First-principles data

CuCdSnO4 (space group Imma); DFT-r2SCAN; energy above hull: 36 meV/atom; cohesive energy: 4.16 eV/atom; density: 6.66 g/cm³; formation energy with spin-orbit coupling: -1.355 eV/atom
NaCaBr2Cl (space group Cmcm); r²SCAN+rVV10 shifted to the HSE06 gap; onset of direct absorption at 1 per μm: 5.79 eV; calculated onset above band gap: 0.24 eV; onset of direct absorption at 10 per μm: 6.25 eV; direct absorption at 589 nm: 0.00 per μm; efficiency of an ideal solar cell 0.5 μm thick by direct absorption: 0.0 %
lutetium cobalt iodide LuCoI (space group No. 164); DFT-HSE06; calculated band gap: 0.00 eV
V7Zn (space group R-3m); DFT-r2SCAN; states at the Fermi level: 0.95 per eV per atom
orthorhombic ZnSnN2 (space group Pna21); DFT-r2SCAN; bulk over shear modulus: 2.15; longitudinal sound speed: 6.12 km/s; transverse sound speed: 3.28 km/s; mean sound speed: 3.66 km/s; Debye temperature: 458 K; minimum lattice thermal conductivity: 1.2 W/(m K)
Eu5Si3O12F (space group P-1); DFT-r2SCAN; magnetisation: 1.33 T; spin polarisation at Fermi level: 100 %
Mn-Fe-Ga compound Mn₄Fe₂Ga₃ (space group No. 164); DFT-r2SCAN; absorption of a small sphere in water (400 to 700 nm): 18 μm²/μm³; absorption of a small sphere in water (700 to 1350 nm): 7.1 μm²/μm³
Ba₂CdSi₂O₇ (space group No. 113); DFT-r2SCAN; electron density of states mass: 0.49 m_e; effective density of conduction states at 300 K: 8.6e+18 per cm³; distance to the next conduction band: 1.56 eV; hole mass: 2.8 m_e; hole density of states mass: 2.9 m_e; effective density of valence states at 300 K: 1.3e+20 per cm³
Y5In (space group Cmmm); DFT-r2SCAN; calculated band gap: 0.00 eV
Pd-Ag-Sn compound Pd₁₅AgSn₄ (space group No. 123); DFT-r2SCAN; permittivity at 633 nm (ε1): -7.8; permittivity at 633 nm (ε2): 28
Sc3PbC (space group Pm-3m); DFT-r2SCAN; formation energy: -0.81 eV per atom
strontium molybdenum oxide Sr₃MoO₆ (space group No. 1); DFT-r2SCAN; formation energy: -2.87 eV per atom
rubidium iron gallium selenide Rb₂FeGaSe₄ (space group No. 70), 57Fe Mössbauer resonance; r²SCAN+rVV10; isomer shift against α-iron (Fe): 0.27 mm/s; quadrupole splitting (Fe): -0.16 mm/s; field gradient Vzz (Fe): -0.86 ×10²¹ V/m²; field gradient's asymmetry (Fe): 0.90; spin moment in atomic sphere (Fe): 3.59 μB
lithium gallium tin fluoride LiGaSnF₆ (space group No. 149), 119Sn Mössbauer resonance; DFT-r2SCAN; isomer shift against CaSnO3 or SnO2 (Sn): 4.66 mm/s; quadrupole splitting (Sn): 0.24 mm/s; field gradient Vzz (Sn): -2.88 ×10²¹ V/m²; field gradient's asymmetry (Sn): 0.00
palladium bismuth antimonide Pd₄BiSb (space group No. 12); DFT-r2SCAN; resistivity times mean free path along worst axis: 12.4 ×10⁻¹⁶ Ω m²
KPb2F5 (space group Cmcm); DFT-r2SCAN; electron density of states mass: 2.0 m_e; effective density of conduction states at 300 K: 7.1e+19 per cm³; distance to the next conduction band: 0.00 eV; hole mass: 1.7 m_e; hole density of states mass: 3.5 m_e; effective density of valence states at 300 K: 1.6e+20 per cm³